DFT results

* wurtzite-type GaN with indium substituted on 41.7% of the cation sites, stress-free, one quasi-random Ga28In20N48 cell: DFT (r2SCAN) (remark: not checked against measurements) cell length a 3.334 angstrom, cell length c 5.408 angstrom
* gas-phase oxidative addition CoCp(CO) + CH3CH2I → Co(C2H5)CpI(CO): ωB97X-D3(BJ) carbon–iodine distance across the broken bond in the product 3.23 angstrom, Mayer bond order (MBO) of the cleaved C–I bond in the product 0.00, d(Co–C) of the new bond in the product 1.99 angstrom, MBO of the newly formed Co–C bond in the product 0.93, d(Co–I) of the new bond in the product 2.51 angstrom, MBO of the newly formed Co–I bond in the product 0.98